## (11$\bar{2}$) MgMo$_2$O$_7$ surface (No. 14), top layer O (out of 3 O), then O (out of MoO$_2$), half a plane of O, O, MoO (out of MoO$_2$), MoO, 2 O (out of 3 O) and MgO, from the bulk band edges
HSE06 results
EA: 4.9 eV

## (10$\bar{1}$) KMnF$_4$·H$_2$O surface (No. 15), top layer H, then HO, from the bulk band edges
r2SCAN+U results
EA: 4.3 eV

## (001) Cl$_2$Cu$_3$O$_4$Sr$_2$ surface (No. 139), top layer half a plane of Cl, then Sr, from the bulk band edges
HSE06 results
EA: 3.5 eV

## (001) BaH$_2$O$_4$Sn$_2$ surface (No. 11), top layer Sn, then Sn and H, from the bulk band edges
r2SCAN+rVV10 results
EA: 3.2 eV